r²SCAN+SOC run on Ag-Sn compound AgSn₂ [Fm3̄m], (111)-plane biaxial strain: -0.8% finished: strain energy = -0.605 meV atom⁻¹, average in-plane stress (σ_xx + σ_yy)/2 (tensile > 0) = 0.463 GPa